First-principles data

When a 2D sheet of C (in-plane uniaxial ε = +0.75%, ⊥ shortest lattice translation) is calculated with HSE06 (remark: doubtful), the WF is 4.3 eV.

We ran PBEsol on a 2D sheet of LuLaTe6 (biaxial strain ε∥ = -2.4%) (remark: doubtful) and found that its WF is 4.6 eV.